Zr-substituted beta-Ga2O3 (C2/m, Ga-site fraction 1.67%, dopant concentration 6.3×10²⁰ cm⁻³), periodic array of neutral dopants, site beside 6 O, at the undoped r2SCAN lattice, site symmetry m by r²SCAN (remark: not checked against measurements) => mean nearest-neighbor distance of Zr 2.094 Å, shortest nearest-neighbor distance of Zr 2.017 Å, longest nearest-neighbor distance of Zr 2.184 Å, displacement of Zr from the lattice site 0.11 Å, mean nearest-neighbor distance of the replaced atom in the undoped host 1.998 Å